Calculated properties

Task: estimate the HSE06 ΔSCF on r2SCAN+rVV10 geometries result for an O atom (in C10H26MoN3O; bonded to H and Mo; accepting 2 H bonds from O, donating an H bond to O) of the adsorbed product of the step O-Mo(NtBu)2(NMe2)* + H2O → O-Mo(NtBu)(NHtBu)(NMe2)(OH)* (earlier: Mo(NtBu)2(NMe2)2 binds at O-H and loses NMe2 as HNMe2) on α-cristobalite SiO2(101) with 4.9 single silanols per nm² (coverage 0.61 per nm²) (remark: its lab check passed, but had no case like this; the product may have lower forms).
Answer: core-level O 1s binding energy (from the vacuum level of the adsorbate-free surface, calibrated to one measured line) 536.43 eV and core-level O 1s binding-energy shift (relative to the substrate's own line) -1.53 eV

Q: What does PBEsol ΔSCF on r2SCAN+rVV10 geometries give for an O atom (in C3H7O; bonded to C, and to Hf of the surface) of the adsorbed product of the step Ti(OiPr)4 → Ti(OiPr)3* + OiPr* on clean monoclinic HfO₂(-111) surface (coverage 0.76 per nm²) (remark: its lab check passed, but had no case like this; the product may have lower forms)?
A: The core-level O 1s binding energy (from the vacuum level of the adsorbate-free surface, calibrated to one measured line) is 535.53 eV and the core-level O 1s binding-energy shift (relative to the substrate's own line) is -0.12 eV.

Task: estimate the r2SCAN ΔSCF on r2SCAN+rVV10 geometries result for an O atom (in C6H15O3Ti; bonded to C and Ti; one of 2 alike) of the adsorbed product of the step O-H* + Ti(OEt)4 → O-Ti(OEt)3* + EtOH on hydroxylated anatase TiO₂(001) surface (4.7 terminal OH/nm²) (coverage 0.78 per nm²) (remark: its lab check passed, but had no case like this; the real surface's full reconstruction is left out; the product may have lower forms).
Answer: core-level O 1s binding energy (from the vacuum level of the adsorbate-free surface, calibrated to one measured line) 536.77 eV, core-level O 1s binding-energy shift (relative to the substrate's own line) 1.12 eV, initial-state part of the O 1s shift (relative to the substrate's own line) 0.12 eV and final-state (screening) part of the O 1s shift (relative to the substrate's own line) 1.00 eV

Q: What does PBEsol ΔSCF on r2SCAN+rVV10 geometries give for an O atom (in a molecule with no bond to the surface; bonded to H and C; accepting 2 H bonds from O, donating an H bond to O) of intact adsorbed BuOH on α-Al₂O₃ (0001) (hydroxylated, bridging OH: 15.3 nm⁻²) (coverage 0.73 per nm²)?
A: The core-level O 1s binding energy (from the vacuum level of the adsorbate-free surface, calibrated to one measured line) is 536.75 eV and the core-level O 1s binding-energy shift (relative to the substrate's own line) is 2.41 eV.

Task: estimate the PBEsol ΔSCF on r2SCAN+rVV10 geometries result for a surface O atom (bonded to 2 Zr, and to Si of the adsorbate; 0.1 Å below the adsorbate-free surface's top heavy atom) beside the adsorbed product of the step O-H* + SiH(NMe2)3 → O-SiH(NMe2)2* + HNMe2 on hydroxylated monoclinic ZrO2(-111), with 4.5 bridging OH per nm² (coverage 0.75 per nm²) (remark: its lab check passed, but had no case like this; the product may have lower forms).
Answer: core-level O 1s binding energy (from the vacuum level of the adsorbate-free surface, calibrated to one measured line) 535.36 eV and core-level O 1s binding-energy shift (relative to the substrate's own line) 0.53 eV